Crystal; System; Functional; Remark; ⁶⁷Zn C_Q [MHz]; Asymmetry ηQ of the quadrupole coupling tensor
amorphous InGaZnO4 with a low mass density of 5.24 g cm⁻³; "Zn atom (bonded to 4 O; 2.52 Å from the defect) at interstitial H (charge +1; as a hydroxyl; nearest metals Zn at 2.5 Å, Zn at 2.5 Å, In at 2.8 Å, In at 2.8 Å and Ga at 2.9 Å)"; r²SCAN; "such values missed their lab check; a learned potential made the glass; includes a lasting rearrangement of the glass"; 28.5; 0.42